formula & space group & system & functional & remark & result \\
\hline
reaction SiH3Cl* → SiH2Cl* + H* on Si-terminated CoSi2(111) precovered with 2.7 Me-amd per nm² & - & 1.49 nm² cell, Me-amd: N,N'-dimethylacetamidinate & harmonic transition-state theory on r2SCAN+rVV10//rev-vdW-DF2 & the same calculation in rev-vdW-DF2 missed its lab check on clean surfaces' barriers; the layer has a lower arrangement that the search missed; any barrier to entering the layer is left out; DFT didn't follow the whole path & log10 of the probability of reaction per impinging gas molecule at 300 °C, provided the layer does not block it -1.9 \\
amorphous ternary oxide containing indium and zinc in a mole ratio of 2 to 1 & - & In atom (with a share of the trapped electrons; neighbours O at 2.15, 2.25, 2.31 and 2.31 Å; nearest metal In at 2.77 Å; 2.65 Å from the defect) at interstitial H (charge -1; as a hydroxyl; nearest metals In at 2.5 Å, Zn at 2.5 Å, In at 2.6 Å, In at 2.7 Å and In at 3.0 Å) & r2SCAN & a learned potential made the glass; it may ionize in a larger cell; metals trap two of the electrons, and in HSE06 such forms are almost never as stable as charge +1 & defect-induced increase in the s-electron population of the atom's sphere 0.14 \\
CoSi & P2₁3 & freestanding 3.07-nm-thick (100)-oriented thin film, N = 56 atomic layers, both surfaces ending in Co/Si, truncated 1.32 Å above the next Co/Si layer, T = 300 K, J ∥ lower-conductance in-plane <100> axis, atomic-sphere-projected weights & r2SCAN & magnetic here, unlike the bulk, perhaps spuriously; functionals differ widely on its moments & fraction of the ballistic conductance carried by layer 43 from the top (Co) 4.3 %; fraction of the ballistic conductance carried by layer 44 from the top (Si) 0.2 %; fraction of the ballistic conductance carried by layer 45 from the top (Si) 0.4 %; fraction of the ballistic conductance carried by layer 46 from the top (Co) 5.6 %; fraction of the ballistic conductance carried by layer 47 from the top (Co) 7.4 %; fraction of the ballistic conductance carried by layer 48 from the top (Si) 0.4 % \\
SiC & P6₃mc & C interstitial at the Si core of the vacancy-type Frank partial, 4H polytype, b = 1/4[0001], line direction ⟨11-20⟩, fault plane (0001), lowest-energy core found, one defect every 12.3 Å along the line & dielectric-dependent r2SCAN hybrid on r2SCAN geometries & the same calculation in r2SCAN missed its lab check in Si; may include the metastable core's own relaxation & binding energy to the dislocation in charge state 0 (positive = attractive) 5.68 eV \\
a-Ga₂O₃ & - & O atom (neighbours Ga at 1.78 Å (which has 4 O), Ga at 1.86 Å (4 O), Ga at 2.10 Å (5 O); 2.37 Å from the defect) at an O vacancy holding one H (charge +1; as H on metal; the missing O was bonded to 3 Ga; nearest metals Ga at 1.9 Å, Ga at 2.2 Å, Ga at 2.2 Å, Ga at 3.2 Å and Ga at 3.4 Å) & LAK on r2SCAN geometries & such values missed their lab check; a learned potential made the glass & C_Q (e²qQ/h) of ¹⁷O 5.24 MHz; EFG asymmetry parameter η 0.64 \\
GaN & - & Mo at the Ga position (Mo_{Ga}), charge +1, spin 1, about C3v symmetry, nucleus: N with 4 Ga at 1.94 to 1.95 Å, 4.98 Å from the atom with the most spin, mean of 3 alike & DD-PBE0 on HSE06 geometries & - & ¹⁴N isotropic hyperfine coupling constant 0.72 MHz; ¹⁴N anisotropic hyperfine constant b (A∥ = a + 2b) 0.12 MHz; e²Qq/h (¹⁴N) 0.17 MHz; integrated spin magnetization in the atom's Voronoi volume 0.004 electrons \\
polar orthorhombic HfO₂ (space group 29) with cation-site Tb at 6.25% and compensating O vacancies on 1.56% of the O sublattice & - & stress-free, one SQS (Hf₃₀Tb₂O₆₃), homogeneous switching, polar layers become spacers and spacers become polar & PBEsol & not checked against measurements; another path to the same state is lower & ferroelectric switching barrier 91.1 meV per formula unit \\
monoclinic HfO2 & P21/c & Fe on Hf's site, charge -2, 4 unpaired electrons, no free-carrier scattering, 1e20 defects/cm³, averaged over directions & r2SCAN + T-matrix and Boltzmann transport & this method missed its lab check on dopants that give free carriers; the defect's scattering is probably a little low; leaves out scattering by the defect's spin or reorientation; the host's anharmonic force constants fit less well than usual & κph at 300 K for a 20 nm phonon-boundary scattering length 4.85 W/(m K); κph at 300 K for a 100 nm phonon-boundary scattering length 7.28 W/(m K); κph at 300 K for a 1000 nm phonon-boundary scattering length 9.98 W/(m K) \\
rhombohedral LaAlO₃ & R3̄c & Si at the Al position adjacent to N at the O position (Si_{Al}–N_{O}), minimum-energy configuration at every charge state & HSE06 & not checked against measurements & transition level (4+/+) above Ev 1.26 eV \\
tellurium-doped AlAs (F-43m) with a dopant concentration of 3.4×10²⁰ atoms/cm³ (1.56% of the arsenic replaced) & - & regularly spaced neutral dopants, constrained to the pristine r2SCAN cell, no SO coupling & HSE06 on r2SCAN geometries & this method missed its lab check & calculated Δ(EC − EV) of the pristine host with the same density n of jellium-compensated electrons -0.023 eV; electron optical mass in the jellium-doped pure host at equal carrier density 0.362 m₀; unscreened Drude plasma energy with the dopants replaced by jellium at the same free-electron density 1.14 eV \\
IrSi & Pnma & Mn at the Ir position (Mn_{Ir}) & RPBE on r2SCAN geometries & not checked against measurements & Mn impurity formation energy, referenced to bulk Mn and bulk Ir 0.47 eV \\
borophosphosilicate glass (BPSG) with 3 B and 2 P atoms per 14 Si atoms (Si₂₈B₆P₄O₇₅ cell) & - & reaction P-O + CH3OH → P-OCH3 + H-O of one molecule with one P-O bond, at a representative 1.57 Å P–O bond, attacked P coordinated by 4 O, leaving O by 1 P and 1 Si, P–O–Si angle 123° & r2SCAN+rVV10 & this method missed its lab check on reaction energies; the glass is a bond-switching model & energy of the product minus that of the free molecule plus the empty glass -0.08 eV \\
P42/nmc-phase Hf₀.₅Zr₀.₅O₂ whose cation sites are 12.5% Sc and whose O sites are 3.12% vacant, the vacancies compensating the dopant & - & epitaxially strained to the (001) plane of the polar phase at -2% biaxial strain, in its own lowest-energy orientation, single Hf₁₄Zr₁₄Sc₄O₆₂ SQS & PBEsol & the same calculation in r2SCAN+rVV10 missed its lab check; the polar phase is strongly distorted & total energy relative to the ferroelectric orthorhombic (Pca2_1) film -6.9 meV per formula unit \\
amorphous Al₂O₃ film on amorphous In₃GaZn₂O₈ & - & In atom (bonded to 5 O at 2.03 to 2.25 Å; 3.2 Å from the defect's centre; 5.1 Å into the amorphous In3GaZn2O8 from the interface) at an O vacancy with added 2 H (charge +4; 2.3 Å into the amorphous In3GaZn2O8 from the interface) in a stack & HSE06 ΔSCF & atoms' shifts narrowly missed their lab check; one small model of the interface; includes a wider rearrangement of the stack; an unsure alignment; the passivant doesn't stay bonded at the defect; the defect has rebonded away from its first site & In 3d chemical shift relative to the same atom in the absence of the defect 1.27 eV \\
HfSiO₄ (amorphous) & - & reaction Si-O + CH3OH → Si-OCH3 + H-O of one molecule with one Si-O bond, reactant complex at one typical site, bond length 1.63 Å, attacked Si bound to 4 O, leaving O bound to 1 Si and 1 Hf with a bond angle of 137° & r2SCAN+rVV10 & a learned potential made the glass; other bonds change too & net Bader charge of the silicon atom under attack 3.24 e; Bader charge q(O) of the leaving atom -1.51 e; net Bader charge on the reacting molecule's O -1.23 e; q_Bader(transferred H) 0.66 e \\
amorphous ternary oxide containing indium and gallium in a mole ratio of 1 to 1 & - & O atom (bonded to 3 Ga at 1.86 to 1.91 Å), pristine, quenched model 8 & r2SCAN with semicore states & such values missed their lab check; a learned potential made the glass & C_Q (e²qQ/h) of ¹⁷O 6.50 MHz \\
gaseous AsHMe & - & name: hydrido(methyl)arsenic & G0W0@ωB97X-D3(BJ)//ωB97X-D3(BJ) & not checked against measurements & IE of occupied level 1, numbered from the top with degenerate levels merged 8.7 eV; IE of occupied level 2, numbered from the top with degenerate levels merged 10.1 eV; IE of occupied level 3, numbered from the top with degenerate levels merged 10.5 eV; IE of occupied level 4, numbered from the top with degenerate levels merged 12.1 eV; IE of occupied level 5, numbered from the top with degenerate levels merged 12.2 eV; IE of occupied level 6, numbered from the top with degenerate levels merged 14.7 eV \\
slab of orthorhombic Hf₀.₅Zr₀.₅O₂ between the (001) faces of two tungsten electrodes & - & O atom (bonded to 2 Hf at 2.09 to 2.10 Å and 2 Zr at 2.16 to 2.49 Å; 2.4 Å from the defect's centre; 3.5 Å into the orthorhombic Hf0.5Zr0.5O2 from the electrode's outer plane that the polarization points towards) at an O vacancy (4.1 Å into the orthorhombic Hf0.5Zr0.5O2 from the electrode's outer plane that the polarization points towards) in a stack & LAK ΔSCF on r2SCAN geometries & atoms' shifts narrowly missed their lab check; one small model of the interface & O 1s chemical shift relative to the same atom in the absence of the defect 0.05 eV \\
otherwise Cl-saturated Ge(001)(2×1) & - & reaction F* + H* → HF(g) (recombinative desorption) at the two atoms of one dimer (Ge-F and Ge-H), surface cell area 2.56 nm² & transition-state theory on HSE06-D3(BJ)//r2SCAN+rVV10 with a ωB97M-V cluster correction & r2SCAN+rVV10 missed its lab check on barriers & log₁₀ of the first-order rate constant for barrier crossing at 300 °C, in s⁻¹ -3.1; log₁₀ of the first-order rate constant for barrier crossing at 400 °C, in s⁻¹ -0.7; log₁₀ of the first-order rate constant for barrier crossing at 500 °C, in s⁻¹ 1.1 \\
GeO₂ (amorphous) & - & one NH3 molecule, at one cell's bottleneck, in a ring of 9 Ge and 9 O atoms, centred 2.01 Å from the nearest atom of the undisturbed glass, closest contact H to O 2.07 Å & transition-state theory on r2SCAN+rVV10 & not checked against measurements; a learned potential made the glass; a lower path may be missing; uncertain by an order of magnitude or more; a real film may be far more permeable & log10(P in mol/m/s/Pa) for the given cell, dilute-gas regime, 200 °C -17.7; log10(P in mol/m/s/Pa) for the given cell, dilute-gas regime, 400 °C -17.0 \\
hydrogen interstitial (H_i) in a-In-W-Zn-O with In:W:Zn = 3:1:2 & - & structure 6, 155 atoms per cell & HISS + transition-state theory with r2SCAN prefactors & a learned potential made the glass; the activation energy is too high, to judge by measurements on In-Ga-Zn oxides & Ea of defect diffusion in charge state +1, 100–400 °C 1.25 eV; log10 of the diffusion prefactor in cm²/s (charge +1, 100 to 400 °C) -0.9 \\
the reactant complex of the gas-phase ligand exchange ScBr3 + BCl3 → ScBr2Cl + BBrCl2 & - & singlet & ωB97M-V//ωB97X-D3(BJ) & not checked against measurements & enthalpy minus the summed enthalpies of the isolated reactants, all at 298 K -53.9 kJ/mol \\
gas-phase protolysis Ti(CH3)2Cp2 + N2H4 → Ti(NH2NH)(CH3)Cp2 + CH4 & - & - & PBE0-D3(BJ)//ωB97X-D3(BJ) & the same calculation in ωB97M-V missed its lab check on activation energies & enthalpic barrier at 298 K from infinitely separated reactants along the singlet reaction path 95.5 kJ/mol \\
amorphous phase of In-Ga-Zn-O with 1:3:6 cation stoichiometry & - & O atom (bonded to 1 Ga and 3 Zn at 1.87 to 2.06 Å), pristine, quenched model 5 & LAK on r2SCAN geometries & such values missed their lab check; a learned potential made the glass; the sign means little, as η is near 1 & C_Q (e²qQ/h) of ¹⁷O -1.65 MHz \\
V₂AlC & P6₃/mmc & Cl in an interstitial position (Clᵢ), p(Cl₂) = 1 bar, compound formation neglected & PBEsol on rescaled r2SCAN geometries & not checked against measurements & base-10 logarithm of the solid solubility of chlorine at 100 °C in atoms per matrix atom -46.2; base-10 logarithm of the solid solubility of chlorine at 400 °C in atoms per matrix atom -28.1; base-10 logarithm of the solid solubility of chlorine at 800 °C in atoms per matrix atom -19.6 \\
β-Si3N4(0001) with 6.0 NH2 and 6.0 NH per nm² & - & band of the N-H stretch of hydrogen-bonded NH bonded to two Si (one mode per cell) at the reacting site after the step N-H* + HfI4 → N-HfI3* + HI, 1.5 nm² cell & PBEsol & not checked against measurements; the product may have lower forms & infrared intensity per cell for polarization perpendicular to the surface 51 km/mol \\
Pt self-adatom on Pt(111) in the presence of 0.25 ML S & - & - & r2SCAN+rVV10 & the program warned about an electronic state; the added element's arrangement is assumed & shortest adatom–S bond length at the global-minimum site 2.26 angstrom; height above the topmost atom of the clean surface at the most stable adsorption site 0.47 angstrom; QTAIM (Bader) charge at the minimum-energy site 0.10 e; abs(ms) of the adatom from Hirshfeld partitioning, lowest-energy adsorption site 0.00 Bohr magnetons \\
InP & - & Na at the In position (Na_{In}), charge -1, spin 1/2, about C3v symmetry, nucleus: In with 4 P at 2.55 to 2.56 Å, 6.18 Å from the atom with the most spin, mean of 3 alike & r2SCAN on HSE06 geometries & - & integrated spin magnetization in the atom's Voronoi volume 0.006 electrons \\
Si(OEt)4 adsorbed on chlorinated rutile TiO2(110), with 2.6 terminal Cl and 2.6 bridging Cl per nm² & - & not dissociated, surface concentration 0.87E14 cm-2 & r2SCAN+rVV10 & not checked against measurements; depends on the slab's thickness & binding energy to the surface (negative if bound) -1.05 eV \\
amorphous ternary oxide containing indium and zinc in a mole ratio of 1 to 2 & - & O atom (bonded to 4 Zn; 3.21 Å from the defect) at an O vacancy (charge 0; the missing O was bonded to 4 Zn; nearest metals Zn at 1.6 Å, Zn at 1.7 Å, Zn at 1.8 Å, Zn at 2.4 Å and Zn at 3.4 Å) & HSE06 on r2SCAN geometries & such values missed their lab check; a learned potential made the glass & C_Q (e²qQ/h) of ¹⁷O 2.70 MHz \\
amorphous ternary oxide containing gallium and zinc in a mole ratio of 1 to 1 & - & O atom (bonded to 2 Ga and 1 Zn; 2.22 Å from the defect) at an O vacancy (charge +2; the missing O was bonded to 2 Ga and 2 Zn; nearest metals Ga at 1.8 Å, Ga at 2.0 Å, Zn at 2.1 Å, Zn at 2.6 Å and Zn at 3.4 Å) & LAK on r2SCAN geometries & such values missed their lab check; a learned potential made the glass; the sign means little, as η is near 1 & C_Q (e²qQ/h) of ¹⁷O 4.91 MHz \\
amorphous phase of In-Ga-Zn-O with 2:1:3 cation stoichiometry & - & O atom (bonded to 1 In, 1 Ga and 2 Zn at 1.94 to 2.17 Å), pristine, quenched model 4 & LAK on r2SCAN geometries & such values missed their lab check; a learned potential made the glass; the sign means little, as η is near 1 & C_Q (e²qQ/h) of ¹⁷O -1.18 MHz \\